DFT results

[PBEsol on rescaled r2SCAN geometries] Ta (space group Im-3m, #229), N–vacancy complex, N at a site neighboring 6 Ta (remark: not checked against measurements): binding energy of interstitial nitrogen to the vacancy excluding ZPE (positive for attraction) = 0.38 eV, energy released when the vacancy captures an interstitial N atom (positive if exothermic, with r²SCAN zero-point correction) = 0.38 eV